| Crystal | System | Theory | Remark | Zn 2p3/2 CLS relative to the substrate component [eV] |
|---|---|---|---|---|
| hydroxylated wurtzite ZnO(10-10), with 3.0 terminal OH, 3.0 bridging OH and 3.0 H2O per nm² | surface Zn atom (bonded to 4 O; 2.6 Å below the surface's top heavy atom; one of 8 alike) | HSE06 ΔSCF on r²SCAN+rVV10 geometries | - | 0.23 |
| bare amorphous InGaZnO4 | surface Zn atom (bonded to 3 O, and to Cl of the adsorbate; 1.7 Å below the adsorbate-free surface's top heavy atom) beside intact adsorbed ZrCl4, coverage 0.86 per nm² | HSE06 ΔSCF on r²SCAN+rVV10 geometries | its lab check passed, but had no case like this; one small patch, and a learned potential made the glass | 0.58 |